formula	space group	case	functional	remark	result
ordered Hf₀.₅Zr₀.₅O₂	Pc	Sc_Hf–Ta_Hf complex, polar orthorhombic phase, Hf and Zr in alternate (001) planes, charge +1, spin 1/2, about C1 symmetry, nucleus: O with 2 Hf at 2.04 to 2.22 Å and 1 Zr at 2.15 Å, 2.56 Å from the atom with the most spin	hybrid DFT (HSE06)	-	¹⁷O A-tensor eigenvalue of smallest magnitude -0.01 MHz; ¹⁷O HFC principal value A_ii (second largest in magnitude) 0.30 MHz; ¹⁷O HFC principal value A_ii (greatest in magnitude) -50.4 MHz; core spin-polarisation contribution to A_iso(¹⁷O) 14.3 MHz
wurtzite aluminum nitride	P6₃mc	Sc_Al–Vac_N complex, charge +2, spin 1/2, about Cs symmetry, nucleus: Al with 3 N at 1.82 to 1.84 Å, 3.43 Å from the atom with the most spin	PBEsol on HSE06 geometries	-	²⁷Al C_Q 24.6 MHz; net unpaired spin inside the atomic Voronoi polyhedron 0.059 electrons
hydroxylated hexagonal La2O3(0001), with 10.0 OH per nm²	-	surface O atom (bonded to 2 La, and to Si of the adsorbate; accepting an H bond from O; level with the adsorbate-free surface's top heavy atom) beside the adsorbed product of the step O-H* + SiH3(NiPr2) → O-SiH3* + HNiPr2, coverage 0.83 per nm²	r2SCAN ΔSCF on r2SCAN+rVV10 geometries	its lab check passed, but had no case like this; one of several forms of this termination; the surface is metastable, as it has a lower form; the substrate's O line converged slowly; the product may have lower forms	initial-state contribution to the O 1s core-level shift relative to the substrate peak 1.01 eV
single-atom Cl adsorbate on free-standing puckered GeSe monolayer	-	-	hybrid DFT (HSE06)	such sites, shapes and spins missed their lab check	N_↑ − N_↓ (q = +1) 0.0 μ_B; nearest-neighbor Cl–Ge distance in charge state +1 2.15 Å; Cl atom height h relative to the outer atomic plane of the sheet at charge +1 1.67 Å; Bader charge on Cl (q = +1) -0.53 e; N_↑ − N_↓ (q = 0) 1 μ_B; nearest-neighbor Cl–Ge distance in charge state 0 2.25 Å
fluorinated ZnO(101̄0) surface of wurtzite, 11.9 F per nm²	-	C atom (bonded to 3 H and C; one of 2 alike) of intact adsorbed acetylacetone (enol), surface concentration Γ = 0.75 nm⁻²	r2SCAN ΔSCF on r2SCAN+rVV10 geometries	its lab check passed, but had no case like this; the surface is metastable, as it has a lower form; at best metastable, as a reacted form is lower; a bond of the surface opens	BE(C 1s) relative to E_vac of the surface prior to adsorption (single-line experimental calibration) 291.50 eV
interstitial N near the interface of HfO2/SiO2 on Si(001) (model 2)	-	0.3 Å into the amorphous SiO2 from interface 3, the second interface of SiO2 with HfO2, bonded to 1 Hf + 1 O + 1 Si at charge 0, bonded to 1 O + 2 Si at charge -1	HISS	one site in one model; shallow levels aren't counted; its depth differs with its charge	charge state of lowest formation energy with E_F at the silicon valence band edge 0.00 e; q at E_F = E_CBM of Si -1 e
perovskite BaTiO₃ with 1 substitutional Mg_Ti and 1 V_O in 8 formula units	-	stress-free monoclinic cell (Cm), most stable ordering examined, a ≤ b ≤ c in pseudocubic notation, constant-strain values for one domain at 0 K	DFT (PBEsol)	the same calculation in r2SCAN+rVV10 missed its lab check; the cell is polar, so this may be a frozen ferroelectric's response	Tr(ε_static)/3 77.8; static dielectric constant ε_0 in the a direction 98.2; static relative permittivity along the b axis 98.2; static ε_r along c 37.0
α-cristobalite SiO2(101) with 4.9 single silanols per nm²	-	C atom (in C4H13MoN2O; bonded to 3 H and N; one of 4 alike) of the adsorbed product of the step O-Mo(NMe2)3* + H2O → O-Mo(NMe2)2(OH)* + HNMe2 (earlier: Mo(NMe2)4 binds at O-H and loses NMe2 as HNMe2), coverage 0.61 per nm²	HSE06 ΔSCF on r2SCAN+rVV10 geometries	not checked against measurements; not fully relaxed in its magnetic state; the product may have lower forms	C 1s CLS relative to C bonded to 3 H and one N in free tetrakis(dimethylamido)molybdenum 0.42 eV
As monovacancy near the interface of Al₂O₃-capped, In-terminated InAs(001)	-	8.2 Å into the InAs from interface 2, the lower cation-terminated (001) face of InAs against Al2O3, at a site bonded to 4 In	hybrid DFT (HSE06)	one site in one model; a charge may be bound only by the small cell; this method missed its lab check	isotropic 115In hyperfine splitting constant of the atom bearing the most spin density, in the -2 charge state 2659.6 MHz
ZrO₂, tetragonal, S.G. P42/nmc, cation sites 3.12% Ge and 3.12% Ce	-	unstressed, disorder represented by a single Zr₃₀GeCeO₆₄ quasirandom cell	r2SCAN+rVV10	this method missed its lab check	total energy relative to the ferroelectric orthorhombic phase (Pca21) -10.1 meV per formula unit
Mg segregated at the Σ9 (221)[11̄0] symmetric tilt grain boundary in fcc Ir	-	Ir substitutional site, 1.7 Å off the boundary plane, 1 solute/0.89 nm²	DFT (r2SCAN)	this method missed its lab check	ΔE_seg (bulk Ir substitutional reference, negative = exothermic segregation) -0.04 eV
calcium at the coincidence-lattice interface of copper (111) with the (0001) face of β-phase Si₃N₄	-	preferred site, area per solute 0.50 nm², surface cell ratio 9:1, relative rotation 0°, residual Si₃N₄ strain -0.3% / -0.3%	DFT (r2SCAN)	an idealized interface, with no sites tried inside the Si3N4	distance between the calcium solute and its closest nitrogen neighbor 2.31 Å; distance between the calcium solute and its closest copper neighbor 2.65 Å; distance between the calcium solute and its closest silicon neighbor 2.95 Å; atoms-in-molecules (AIM) charge of the Ca solute atom 1.38 e; V_Voronoi of the Ca solute 15.1 Å^3
gaseous Hf(OMe)4(AsH3)	-	name: (arsine)tetramethoxohafnium	binary-encounter-Bethe (BEB) theory on G0W0 levels//ωB97X-D3(BJ)	not checked against measurements	maximum total electron-impact ionization cross section 29.9 Å²; electron energy at the ionization cross section maximum 76 eV
zirconium silicate	I4₁/amd	F_O, M_tot = 0 μ_B at q = +1, M_tot = 1 μ_B at q = 0	DFT (r2SCAN)	one charge is never the lowest (negative U); such values missed their lab check	energy released on relaxing charge state +1 from the equilibrium geometry of charge state 0 to its own 0.72 eV; Huang–Rhys factor on the q = +1 potential energy surface, starting from the q = 0 structure 13; effective phonon energy ħΩ in charge state +1, along the +1/0 configuration coordinate 45 meV; effective phonon energy ħΩ in charge state 0, along the +1/0 configuration coordinate 31 meV; spectral width of the emission at T = 0 K (h⁺ capture, initial q = 0) 0.54 eV
clean Pt(111)	-	ordered monolayer of the carboxylic acid C7HF5O2 (R-COOH → RCOO* + ½ H2, R = pentafluorophenyl), 4.28 molecules/nm², 2 per cell	r2SCAN+rVV10 on rev-vdW-DF2 geometries	this kind of calculation missed its lab check; such changes were mostly too negative	work function change upon coating -0.39 eV
aqueous conversion of [Ba(C4H4O6)(OH)(H2O)5]⁻ (distorted dodecahedral, singlet, ligand bound by 2 carboxyl O, protonated at alcohol O ×2) to [Ba(C4H4O6)(OH)(H2O)6]⁻ (tricapped trigonal prismatic, singlet, ligand bound by 2 alcohol OH, protonated at coordinated alcohol O ×2)	-	balanced by liquid water; ligand, in any protonation state: L-tartrate	LC-ωPBE-D3(BJ)/SMD//B3LYP-D4 with no outer waters	not checked against measurements	Gibbs energy change under standard-state conditions at 25 °C 25.0 kJ mol⁻¹
gaseous SiMe(NHMe)	-	name: methyl(methylamido)silicon	binary-encounter-Bethe (BEB) theory on G0W0 levels//ωB97X-D3(BJ)	not checked against measurements	electron energy at the ionization cross section maximum 66 eV
the reaction Al(N(CH3)2)I* → Al(N(CH3)2)* + I* on Al/Cu-terminated η2-CuAl(001) (axes b < c < a)	-	-	optB88-vdW//rev-vdW-DF2	the same calculation in rev-vdW-DF2 missed its lab check	E_a from the adsorbed reactant 0.41 eV
a-InGaO (In:Ga = 3:1)	-	O atom (bonded to 3 In; 3.11 Å from the defect) at an O vacancy holding two H (charge 0; as two H on metals; the missing O was bonded to 4 In; nearest metals In at 2.2 Å, In at 2.2 Å, In at 2.2 Å, In at 2.4 Å and In at 3.7 Å)	DFT (r2SCAN)	such values missed their lab check; a learned potential made the glass	¹⁷O NMR quadrupolar coupling parameter C_Q 4.78 MHz; EFG asymmetry parameter η 0.15
(CH₃)₃CNH₂(ads) → CH₃C(CH₂)(CH₃)NH₂(ads) + H(ads) on Ru(0001) with 1.3 nm⁻² of preadsorbed 2,4-dimethylpentadienyl	-	1.59 nm² cell, dmpd: 2,4-dimethylpentadienyl	harmonic transition-state theory on rev-vdW-DF2	this method missed its lab check on clean surfaces' barriers; any barrier to entering the layer is left out; may be too fast, as any rise to the separated fragments isn't counted	base-10 logarithm of the reaction probability per incident gas molecule at 300 °C, if not blocked by the layer 0.0
c-silicon	-	Al_Si–Au_Si complex, charge 0, spin 1, about C3v symmetry, nucleus: Al with 3 Si at 2.43 Å and 1 Au at 2.56 Å, part of the defect, 2.56 Å from the atom with the most spin	hybrid DFT (HSE06)	the ground state is unsure; the isotropic part lacks core polarization	isotropic ²⁷Al HFCC -11.3 MHz; ²⁷Al anisotropic hyperfine constant b (A∥ = a + 2b) -0.37 MHz
second transition state (TS2) for breaking the Si-N bond of the Si3N4 model cluster Si(NH₂)₂(OH)-NHSiH₃ with HF in water	-	1 further explicit water, etchant at 1 mol/L, associative path; at this point: 2 H transfers	B3LYP-D4/C-PCM	-	Si–N distance to the leaving group 1.921 Å; unsigned wavenumber of the imaginary mode 531 cm^-1
reaction Mo(PhEt)2* + O* → Mo(PhEt)* + cyclo[C(CH2CH3)CHCH(O)CHCHCH]* on Mo(111)	-	PhEt: ethylbenzene	rev-vdW-DF2	this method missed its lab check; an adsorbate's ring lies on the surface, and has nearly left its metal; the barrier may be far too high, as the path may not begin at the reactant's lowest pose; only an estimate, as no saddle converged	activation barrier with respect to the separately adsorbed reactants 0.53 eV
zirconium trialuminide	I4/mmm	unsupported nanowire of diameter 0.47 nm with its axis along [100], made, D023, Al₃Zr per 4-atom repeat	DFT (r2SCAN)	magnetic here, unlike the bulk, perhaps spuriously; functionals differ widely on its moments	max. site magnetic moment 0.59 μ_B; lowest signed atom-resolved magnetic moment (positive along the largest moment) -0.06 μ_B; net total of the atom-resolved magnetic moments (4-atom cell) 0.62 μ_B
SnF₄ (bulk)	I4/mmm	etch reaction SnF4(s) + PEt3(g) → SnF4(PEt3)(g)	HSE06-D3(BJ)//r2SCAN+rVV10	only r2SCAN+rVV10 has a lab check's verdict	overall energy of reaction per atom etched 0.12 eV
clean GaAs(110) with adsorbed CHF₃	-	molecular adsorbate, areal density 0.74 nm⁻²	r2SCAN+rVV10	-	net Bader charge of the adsorbate -0.04 e; adsorption-induced vacuum level shift -0.06 eV
Cl substituting for Si at the metastable form of the coincidence interface of Si-terminated NiSi2(111) with N-terminated TiN(111)	-	substituting at the most open Si lattice site, areal density one solute per 0.88 nm², 7:12 cell matching, rotation angle 10.9°, TiN in-plane strains of -2.8% and -2.8%	DFT (r2SCAN)	not checked against measurements; an idealized interface, with no sites tried inside the TiN; the clean interface may be only metastable; the solute relaxes over 1 Å off that site	E_seg vs. substitutional solute in bulk NiSi₂ (E_seg < 0: segregation favored) -1.64 eV
dissociation of adsorbed WOF₄ into adsorbed WOF₃ and F on Cl-covered, Si-terminated tetragonal WSi₂(112) (6.4 Cl nm⁻²)	-	simulation cell of 1.24 nm² in the surface plane	harmonic transition-state theory on r2SCAN+rVV10//rev-vdW-DF2	the same calculation in rev-vdW-DF2 missed its lab check on clean surfaces' barriers; the layer has a lower arrangement that the search missed; the surface itself rearranges; may include a further rebuilding of the surface; may be too fast, as any rise to the separated fragments isn't counted	base-10 logarithm of the reaction probability per incident gas molecule at 300 °C, if not blocked by the layer -6.2
amorphous phase of In-Ga-Zn-O with 2:3:1 cation stoichiometry	-	Ga atom (bonded to 4 O; 3.37 Å from the defect) at an O vacancy with one H 3.9 Å away (charge -1; as H on metal; the missing O was bonded to 1 In, 2 Ga and 1 Zn; the metals nearest to the vacant site are Zn at 1.5 Å, Ga at 1.8 Å, Ga at 2.1 Å, Zn at 2.6 Å and In at 3.6 Å)	DFT (r2SCAN)	not checked against measurements; a learned potential made the glass; metals trap two of the electrons, and in HSE06 such forms are almost never as stable as charge +1; without the cell's charged background, about 0.2 eV higher per unit of positive charge; with the core hole its sign may differ	initial-state Ga 1s core-level binding energy shift relative to the Ga average in the defect-free film -0.26 eV; initial-state Ga 1s core-level binding energy shift relative to the same atom in the defect-free structure 0.04 eV
Sr- and Nb-codoped o-HfO₂ (Pca2₁), Sr at 3.12% and Nb at 6.25% of the cation sublattice	-	unstressed, disorder represented by a single Hf₂₉Nb₂SrO₆₄ quasirandom cell	HSE06 on r2SCAN+rVV10 geometries	not checked against measurements	calculated band gap (counting any defect levels) 4.6 eV
argutite (germania)	-	Al_Ge–Si_Ge complex, charge state 0, total spin 1/2, point group approx. Cs	r2SCAN on HSE06 geometries	-	N↑ − N↓ summed over all Al atoms -0.01 electrons; N↑ − N↓ summed over all Ge atoms -0.03 electrons; N↑ − N↓ summed over all O atoms 1.04 electrons; N↑ − N↓ summed over all Si atoms -0.01 electrons
amorphous Ga-Zn oxide (Ga:Zn = 5:1)	-	O atom (bonded to 3 Ga; 2.92 Å from the defect) at interstitial H (charge -1; as H on metal; nearest metals Ga at 1.7 Å, Zn at 1.7 Å, Ga at 3.0 Å, Ga at 3.1 Å and Ga at 3.2 Å)	DFT (r2SCAN)	such values missed their lab check; a learned potential made the glass; usually not the lowest form at this charge; includes a lasting rearrangement of the glass	¹⁷O NMR quadrupolar coupling parameter C_Q 5.58 MHz; EFG asymmetry parameter η 0.24